First-principles data

Compound; System; Theory; Remark; FS energy referenced to the separated reactants, neutral dangling bond and gas-phase NH3 [eV]
Si(110)/SiO2 system; Si dangling bond (backed by three Si, a centre of the Pb family) near the interface, 0.9 Å into the Si from interface 1, total charge 0, reaction: Si• + NH3 → Si-NH2 + H; hybrid DFT (HSE06); "one path at one site in one model; the released atom ends up bonded, not free; an end point may not be fully relaxed; not checked against measurements"; 0.63